When Sr2CuN2 (I4/mmm) is calculated with r2SCAN meta-GGA, the ρ is 4.85 g/cm3, the E_compound − E_competing phases is 42 meV atom⁻¹, the E_coh is 3.98 eV/atom and the DOS at E_F is 0.43 per eV per atom.